Simulation summary

Co₆IrTa (#123), Ir_Ta×, 32-atom supercell, referenced to the pure elements
functional: PET-OMat-S (machine-learned potential)
formation energy: 1.18 eV

TiS₂I₂ (#12), two-dimensional (2D) nanosheet, 3-layer
functional: TASK
ionization potential: 6.08 eV

(001)-oriented In₂NiCa surface (#63), thickness t = 3.8 Å
functional: HSE
density of states within about 0.2 eV of the Fermi level: 0.790 states/eV per atom

Zn₅NbHf₄ (#123), Nb_Zn× (site 2 of 3), supercell of 40 atoms
functional: GGA-PBEsol
density of states within about 0.4 eV of the Fermi level: 0.571 states/eV per atom

Ta2W2Mo3P7 (P3m1), neutral W-on-Mo antisite (site 2 of 3), 56-atom cell
functional: GAM
remark: doubtful
density of states within about 0.4 eV of the Fermi level: 0.377 states/eV per atom

PdSeO3 (C2/m), sheet, 2 layers
functional: optB86b-vdW
computed smallest direct gap: 0.419 eV

Ta2TiC3 (P-3m1), N substituting for C (site 4 of 4), 1 in 24
functional: r²SCAN
lattice constant a: 3.129 Å
lattice constant c: 15.28 Å
mean distance from the doped site to its 6 nearest neighbours: 2.278 Å
change in volume per atom: -0.116 %

RuLaSbO₆ (#149), Cr_Ru, substitution level 1/6
functional: r²SCAN
net spin moment of the cell: 14 μB
largest spin moment on one atom: 2.570 μB